| Formula | Symmetry | System | Theory | Remark | Result |
|---|---|---|---|---|---|
| orthorhombic Cu<sub>3</sub>TaSe<sub>2</sub>S<sub>2</sub> | Cmm2, No. 35 | +2% biaxial strain in the (001) plane, other dimensions held | LDA | - | energy difference ΔE with respect to the unstrained lattice 5.727 meV atom⁻¹; mean biaxial stress (tension positive) 2.292 GPa |
| PtNiSi2 | Pmc21 | +2% biaxial strain in the (010) plane | PET-OMat-S (machine-learned potential) | - | energy difference ΔE with respect to the unstrained lattice 8.504 meV atom⁻¹; mean biaxial stress (tension positive) 4.716 GPa |
| rhombohedral MnZnTe<sub>2</sub> | R-3m, No. 166 | +0.8% uniaxial strain along [0001] | CHGNet 0.3.0 (machine-learned potential) | - | energy difference ΔE with respect to the unstrained lattice 0.129 meV atom⁻¹; axial stress under uniaxial loading (tensile positive) 0.220 GPa |
| tetragonal In<sub>2</sub>AlAs<sub>3</sub> | I-4m2, No. 119 | -2% uniaxial strain along [110] | r²SCAN | - | energy difference ΔE with respect to the unstrained lattice 1.960 meV atom⁻¹; axial stress under uniaxial loading (tensile positive) -1.148 GPa |
| monoclinic InI<sub>3</sub> | P2<sub>1</sub>/c, No. 14 | +3% biaxial strain in the (001) plane | rev-vdW-DF2 | - | energy difference ΔE with respect to the unstrained lattice 2.490 meV atom⁻¹; mean biaxial stress (tension positive) 0.285 GPa |
| monoclinic SnGe<sub>3</sub>S<sub>4</sub> | Pm, No. 6 | +1% uniaxial strain along [100] | PET-OMAD-S (machine-learned potential) | - | energy difference ΔE with respect to the unstrained lattice 0.226 meV atom⁻¹; axial stress under uniaxial loading (tensile positive) 0.357 GPa |
| monoclinic PtPdNi<sub>2</sub>Ge<sub>4</sub> | Pm, No. 6 | +2% biaxial strain in the (001) plane | r²SCAN | - | energy difference ΔE with respect to the unstrained lattice 7.726 meV atom⁻¹; mean biaxial stress (tension positive) 4.043 GPa |
| trigonal S | P3<sub>1</sub>21, No. 152 | +0.75% biaxial strain in the (0001) plane | revPBE+D3 | - | energy difference ΔE with respect to the unstrained lattice 0.211 meV atom⁻¹; mean biaxial stress (tension positive) 0.159 GPa |
| monoclinic Pt<sub>3</sub>PdSi<sub>4</sub> | Pm, No. 6 | +2.4% biaxial strain in the (100) plane | SevenNet-l3i5 (machine-learned potential) | - | energy difference ΔE with respect to the unstrained lattice 10.32 meV atom⁻¹; mean biaxial stress (tension positive) 4.422 GPa |
| rhombohedral CuCrS<sub>2</sub> | R-3m, No. 166 | -3% uniaxial strain along [0001] | MACE-MPA-0 (machine-learned potential) | - | energy difference ΔE with respect to the unstrained lattice 11.67 meV atom⁻¹; axial stress under uniaxial loading (tensile positive) -6.609 GPa |
| orthorhombic CuInPCl | I2<sub>1</sub>2<sub>1</sub>2<sub>1</sub>, No. 24 | +2% biaxial strain in the (001) plane | MACE-MPA-0 (machine-learned potential) | doubtful: it relaxed to a cell whose proportions differ from the given one's by over 8% | energy difference ΔE with respect to the unstrained lattice 0.344 meV atom⁻¹; mean biaxial stress (tension positive) 1.084 GPa |
| stumpflite (PtSb) | - | +1% biaxial strain in the (11-20) plane | PET-OMAD-S (machine-learned potential) | - | energy difference ΔE with respect to the unstrained lattice 2.144 meV atom⁻¹; mean biaxial stress (tension positive) 1.675 GPa |